First-principles data

r2SCAN gives MoMnIrGe (space group F-43m) a nearest-neighbour bond length d(Mn–Ir) of 2.63 angstrom, a nearest-neighbour bond length d(Mo–Ge) of 2.63 angstrom and a nearest-neighbour bond length d(Mo–Mn) of 2.63 angstrom.
r2SCAN gives Sn (space group Pm$\bar{3}$m, no. 221) an ε′(633 nm) of -38 and an Im(ε) at 633 nm of 8.1.
r2SCAN gives BaSr$_8$Au$_4$ (space group C2/m, no. 12) an absolute value of the spin moment μ$_S$ at the Ba site (SOC included) of 0.23 μ_B and a spin contribution to the total magnetic moment with SOC of 0.47 μB per formula unit.
r2SCAN gives GaTi$_4$S$_8$ (space group F$\bar{4}$3m, no. 216) a nearest-neighbour bond length d(Ga–S) of 2.29 angstrom and a nearest-neighbour bond length d(Ti–S) of 2.37 angstrom.
r2SCAN+rVV10 gives Ba$_2$LaAlTe$_5$ (space group Cmc2$_1$, no. 36) an Al NQCC (absolute value) of 5.10 MHz and a highest-frequency Al NQR line of 1.52 MHz.
r2SCAN gives CdPuF$_5$ (space group C2/c, no. 15) an E$_{form}$ of -3.34 eV/atom.
r2SCAN predicts that Fe$_3$In$_2$S$_2$ (space group R$\bar{3}$m, no. 166) has an ε$_2$^inter(3 eV) of 7.9 and an ε$_2$^inter(5 eV) of 6.8.
r2SCAN predicts that Ni3Rh4Ir2 (space group C2/m) has a net spin moment of 0.44 μB/atom.